DFT results

PET-MAD-S 1.6 (machine-learned potential) gives InZnAlO<sub>4</sub> (R3m) a minimum optical phonon frequency ω<sub>min</sub> at the Γ point (imaginary modes negative) of 77.91 cm⁻¹.